Compound  Symmetry  System  Theory  Remark  Defect formation energy [eV]
cubic TiMnIrGe  F-43m, #216  neutral iridium monovacancy (V<sub>Ir</sub>), pure-element reservoirs, 32-atom supercell  GGA-PBEsol  -  1.7
trigonal Pb<sub>3</sub>Zr<sub>2</sub>TiO<sub>9</sub>  P3m1, #156  neutral oxygen monovacancy (V<sub>O</sub>) (next to 1 Ti), pure-element reservoirs, 30-atom supercell  SOGGA  doubtful: it includes the strain energy of another functional's geometry  4.8
trigonal Pt<sub>4</sub>SSe<sub>7</sub>  P3m1, #156  neutral lithium in an interstitial position (Li<sub>i</sub>), pure-element reservoirs, 36-atom supercell  vdW-DF-C09  doubtful: it includes the strain energy of another functional's geometry  -1.2
tetragonal Sc<sub>5</sub>IrPt<sub>4</sub>  P4/mmm, #123  neutral platinum monovacancy (V<sub>Pt</sub>) (14-fold site), pure-element reservoirs, 40-atom supercell  BEEF-vdW  doubtful: it includes the strain energy of another functional's geometry  2.4
hexagonal ScPtGa  P-6m2, #187  neutral boron in an interstitial position (B<sub>i</sub>), pure-element reservoirs, 36-atom supercell  GGA-PBEsol  doubtful  0.4
trigonal Cd<sub>3</sub>SSe<sub>2</sub>  P3m1, #156  neutral cadmium monovacancy (V<sub>Cd</sub>) (site 6 of 6), pure-element reservoirs, 36-atom supercell  PET-MAD-S 1.6 (machine-learned potential)  -  3.5
orthorhombic Be<sub>2</sub>Hg<sub>2</sub>STe<sub>3</sub>  Pmm2, #25  neutral sulfur-on-tellurium antisite defect (S<sub>Te</sub>) (next to 2 Be), pure-element reservoirs, 32-atom supercell  r²SCAN  -  -0.6
tetragonal MoOBr<sub>4</sub>  I4, #79  neutral bromine monovacancy (V<sub>Br</sub>), pure-element reservoirs, 30-atom supercell  DFT-LDA  doubtful: it includes the strain energy of another functional's geometry  2.0
hexagonal RbScTe<sub>2</sub>  P6<sub>3</sub>/mmc, #194  neutral scandium monovacancy (V<sub>Sc</sub>), pure-element reservoirs, 32-atom supercell  MACE-MPA-0 (machine-learned potential)  -  5.2
triclinic La<sub>6</sub>Sn<sub>2</sub>Te<sub>3</sub>S  P-1, #2  neutral tin-on-tellurium antisite defect (Sn<sub>Te</sub>) (site 1 of 2), pure-element reservoirs, 36-atom supercell  MACE-MPA-0 (machine-learned potential)  -  2.0
orthorhombic In<sub>6</sub>GaN<sub>7</sub>  Imm2, #44  neutral indium self-interstitial (In<sub>i</sub>), pure-element reservoirs, 28-atom supercell  HSE  doubtful: it includes the strain energy of another functional's geometry  6.1
K2LaO6I  Fm-3m  neutral O vacancy, 40-atom cell, from the pure elements  N12  -  2.2